Crystal  Symmetry  Functional  Rigidity modulus [GPa]  Young's modulus of elasticity [GPa]
TlSbSe2  P-1  r2SCAN  10  27
GdPt2In  P63/mmc  r2SCAN  41.7  113
GaLa3Br3  Pm-3m  r²SCAN+rVV10  26  67
K2Rb4Cs3As3  P-3m1  r²SCAN+rVV10  9  23
NiTiSi  P-62m  r2SCAN  109  273
SnRhY  P-62m  r2SCAN  44  117
Al2Ga4ZnTi3  Cmmm  r2SCAN  76  188
AlWB MAB phase  -  PBE  145.8  361